Computed values

| Crystal | System | Theory | dNN(K–O) at q = +2 [Å] | Distance of the K atom from the lattice site, charge +2 [Å] | dNN(K–O) at q = +1 [Å] | Distance of the K atom from the lattice site, charge +1 [Å] | dNN(K–O) at q = 0 [Å] | Distance of the K atom from the lattice site, charge 0 [Å] |
|---|---|---|---|---|---|---|---|---|
| bixbyite scandia | K-on-Sc substitution, on the 8a site with 6 O neighbours at a mean 2.12 Å | DD-RSH-CAM | 2.43 | 0.02 | 2.45 | 0.02 | 2.44 | 0.03 |